Rh in Fm-3m, suspended (110)-oriented film, 0.94 nm in thickness,, 7 atomic layers by PBEsol on rescaled r²SCAN geometries (remark: this method missed its lab check on elements' work functions) => work function Φ 4.86 eV
a-In–Ga–Zn–O with cation ratio In:Ga:Zn = 3:1:2, In atom (bonded to 6 O; to 5 O without the defect; 3.66 Å from the defect) at interstitial H (charge +1; as a hydroxyl; nearest metals In at 2.6 Å, In at 2.6 Å, In at 2.7 Å, In at 3.1 Å and In at 3.3 Å) by LAK on r²SCAN geometries (remark: such values missed their lab check, which had only other elements; a learned potential made the glass) => ¹¹⁵In C_Q 320 MHz